Task: estimate the optB88-vdW//rev-vdW-DF2 result for HI on the Al/Ni-terminated (110) surface of NiAl at an initial I coverage of 7.5 atoms nm⁻² (slab area 0.94 × 10⁻¹⁴ cm² per cell) (remark: the same calculation in rev-vdW-DF2 missed its lab check on clean surfaces).
Answer: adsorption energy, with more negative values meaning stronger binding -0.36 eV

Q: What does rev-vdW-DF2 give for the band of the bend of CH bonded to two C and two Mo (mixed with the bend of CH bonded to two C and Mo; the 2nd highest in wavenumber of 5 such; 2 modes per cell) at the reacting site after the step C5H5* → C5H4* + H* (earlier: Cp is adsorbed alone) on pristine Mo(110) slab (computational cell 1.1 nm² in area) (remark: not checked against measurements; the product may have lower forms)?
A: The per-cell infrared absorption intensity for light polarized normal to the surface is 0.8 km/mol.

Q: What does r2SCAN+rVV10 give for HBr on As-dimer-terminated GaAs(100)-(2×2) with an H coverage of one per dimer (coverage 0.78 × 10¹⁴ cm⁻², molecular state)?
A: The surface deformation energy is 0.02 eV, the E(adsorbate in adsorbed geometry) − E(relaxed free adsorbate) is 0.03 eV, the interaction term of the adsorption energy, with adsorbate and surface in their deformed geometries is -0.42 eV, the ΔE$_{c}$,nl on adsorption (nonlocal dispersion term) is -0.16 eV, the zero-point vibrational energy difference upon adsorption is 0.02 eV and the highest harmonic vibrational frequency of the adsorbate is 2037 cm-1.

Q: What does r2SCAN ΔSCF on r2SCAN+rVV10 geometries give for a surface Hf atom (bonded to 5 O, and to O of the adsorbate; 1.1 Å below the adsorbate-free surface's top heavy atom; one of 2 alike) beside intact adsorbed RuO4 on bare monoclinic HfO2(001) (coverage 0.95 per nm²) (remark: its lab check passed, but had no case like this; the surface is metastable, as it has a lower form; a bond of the surface opens; less sure for a transition metal in a compound)?
A: The E$_{B}$(Hf 4f7/2) − E$_{B}$(substrate Hf 4f7/2) is -0.03 eV, the initial-state component of the Hf 4f7/2 binding energy shift with respect to the substrate line is -0.17 eV and the screening component of the substrate-referenced hafnium 4f7/2 binding-energy shift is 0.14 eV.

Task: estimate the transition-state theory on RPBE with r2SCAN+rVV10's prefactor result for a single Cu adatom on Al(111) (remark: the same calculation in r2SCAN+rVV10 missed its lab check on barriers; only a scale, as the barrier is under 3 kT).
Answer: surface-diffusion hop rate per path, lowest-barrier direction, 25 °C 4.8e+11 s⁻¹, surface-diffusion hop rate per path, lowest-barrier direction, 100 °C 6.7e+11 s⁻¹, surface-diffusion hop rate per path, lowest-barrier direction, 250 °C 9.8e+11 s⁻¹ and surface-diffusion hop rate per path, lowest-barrier direction, 400 °C 1.2e+12 s⁻¹

Q: What does ωB97M-V/SMD//B3LYP-D4 give for aqueous Ge–H oxidation of Ge, modeled by the cluster Ge(GeH$_{3}$)$_{3}$-H, with ClO⁻ as the oxidizing agent (one-step oxidation pathway at c$_{etchant}$ = 1 M, model with 3 additional explicit H₂O) (remark: this method missed its lab check)?
A: The E$_{el}$(reactant complex) − E$_{el}$(separated reactants) is -28.5 kJ/mol, the electronic energy of the transition state relative to the separated reactants (Ge-O forms, H-O forms, Ge-H breaks and O-Cl breaks) is 65.5 kJ/mol and the electronic energy ΔE of the product complex referenced to the free reactants is -386.2 kJ/mol.

Task: estimate the rev-vdW-DF2 result for an ordered monolayer of the thiol C10H5F17S (R-SH → RS* + H*, R = 1H,1H,2H,2H-perfluorodecyl, H* on a surface anion) on bare Ga$_{2}$O$_{3}$(010) in its β phase (Γ = 2.91 molecules nm⁻², 2/cell) (remark: this kind of calculation missed its lab check).
Answer: molecular layer thickness, taken as the vertical distance from the uncoated surface's top atom to the layer's top atom, H not counted 12.1 Å

Task: estimate the optB88-vdW//rev-vdW-DF2 result for the reaction MoCl$_{5}$(g) + 9/2 SiH$_{3}$N(CH$_{3}$)$_{2}$(g) → MoSi$_{2}$(s) + 9/2 CH$_{3}$NCH$_{2}$(g) + 5/2 SiCl$_{2}$(g) + 9 H$_{2}$(g) (remark: this method missed its lab check, putting depositions too far uphill).
Answer: ΔE$_{rxn}$ (electronic) 5.64 eV, reaction free energy at 200 °C with each gas at 1 bar -1.87 eV, reaction free energy at 300 °C with each gas at 1 bar -3.19 eV and reaction free energy at 400 °C with each gas at 1 bar -4.52 eV

Task: estimate the ωB97X-D3(BJ) result for the vapor-phase ligand metathesis of HfH$_{3}$Cl with BH$_{3}$ giving HfH$_{4}$ and BH$_{2}$Cl.
Answer: Hf-H distance (new bond, first product) 1.85 Å, Mayer's bond order for the new hafnium-hydrogen bond in the first-listed product 0.96 and Hirshfeld stockholder charge on the first product's hafnium atom 0.76 e

Task: estimate the rev-vdW-DF2 result for the sublimation 1/2 V2(OiPr)8(s) → VC12H28O4(g) (crystal of discrete molecules packed in P-1, 1 f.u. in the primitive cell) (remark: this method missed its lab check on differences between like compounds; probably too high, as the crystal has no thermal expansion or disorder).
Answer: entropy of sublimation at 298 K and 1 bar 307 J/(mol K)

Task: estimate the r2SCAN+rVV10 result for a free-standing (111) film of 5 cation layers cut from monoclinic (P21/c) Hf0.5Zr0.5O2 (Hf and Zr in alternate planes, with 3 HCl taken up on each face per 49 Å² cell) (remark: not checked against measurements).
Answer: expansion (+) or contraction (−) of the 1–2 cation layer spacing relative to bulk (numbering starts at the outermost layer, both faces averaged) 0.7 % and expansion (+) or contraction (−) of the 2–3 cation layer spacing relative to bulk (numbering starts at the outermost layer, both faces averaged) 0.5 %

Task: estimate the LAK on r2SCAN geometries result for an O atom (neighbours Ga at 1.83 Å (which has 4 O), Ga at 1.90 Å (4 O), Zn at 1.98 Å (4 O); 3.75 Å from the defect) at an O vacancy (charge 0; the missing O was bonded to 2 Ga and 2 Zn; nearest metals Ga at 1.2 Å, Ga at 1.6 Å, Zn at 2.4 Å, Zn at 2.4 Å and Zn at 3.4 Å) in amorphous Ga-Zn oxide (Ga:Zn = 1:1) (remark: such values missed their lab check; a learned potential made the glass).
Answer: nuclear quadrupole coupling constant C_Q of ¹⁷O 5.00 MHz and quadrupolar asymmetry parameter η$_{Q}$ 0.06

Q: What does ωB97M-V//r2SCAN+rVV10 give for ZrCl$_{4}$ on bare TiO$_{2}$ anatase (001) (coverage 0.78 × 10¹⁴ cm⁻², molecular state) (remark: not checked against measurements; the real surface's reconstruction is left out; the surface is metastable, as it has a lower form; a bond of the surface opens)?
A: The E$_{ad}$ (negative values indicate attraction to the surface) is -4.13 eV.

Task: estimate the LAK on r2SCAN geometries result for V-substituted Si$_{3}$Ge (P-4m2, 6.25% of Ge atoms replaced, dopant density 7.5×10²⁰ cm⁻³) (ordered-alloy model without spin-orbit coupling, periodic arrangement of neutral dopant atoms, undoped bulk r2SCAN cell dimensions) (remark: not checked against measurements).
Answer: calculated average majority-spin V d-level energy in the gap above the valence-band edge 0.54 eV, calculated bottom of the majority-spin V d level in the gap, above the valence band edge 0.40 eV, calculated E$_{top}$ of the majority-spin V d gap level − E$_{VBM}$ 0.63 eV, filling of the majority-spin V d level in the gap 0.0 % and V weight of the majority-spin V d level in the band gap 83 %

Q: What does DFT (r2SCAN) give for a carbon dopant on an oxygen site in monoclinic zirconia (3-fold O site, q = -2)?
A: The d$_{NN}$(C–O) is 2.68 Å, the bond-stretching force constant k between C and its nearest O neighbor is 4.5 eV/Å², the C–O distance to the 2nd nearest O atom is 2.72 Å and the bond-stretching force constant between carbon and its 2nd closest oxygen atom is 4.3 eV/Å².

Q: What does RPBE on PBEsol geometries give for S on W's site at the 1/2⟨111⟩ 71° mixed dislocation in tungsten [Im-3m] (b = 1/2⟨111⟩, ξ ∥ ⟨111⟩, (110) glide plane, defect repeated periodically every 8.2 Å along the line) (remark: the same calculation in r2SCAN missed its lab check)?
A: The dislocation binding energy E$_{b}$ (E$_{b}$ > 0 means attraction) is 2.07 eV.